Computed values

BaOCNI (space group Pnma) was studied in DFT (r2SCAN), where its total magnetic moment per atom equals 0.00 μB per atom.
Within DFT (r2SCAN), SnMgCu2S4 (space group I-42m) is found to have a total magnetic moment per atom of 0.00 μB per atom.